DFT results

Within DFT (PBEsol), the band of the C-H stretch of CH3 bonded to N (the higher in wavenumber of 2 such; 4 modes per cell) at the reacting site after the step O-SiMe3* + Sn(NMe2)4 → O-Sn(NMe2)3* + SiMe3(NMe2) (earlier: SiMe3(NMe2) binds at O-H and loses NMe2 as HNMe2) on α-cristobalite SiO2(101) surface with 4.9 single silanol groups per nm² (1.6 nm² supercell) (remark: such values missed their lab check in r2SCAN+rVV10; the product may have lower forms) is found to have an intensity-weighted mean harmonic frequency of 2933 1/cm.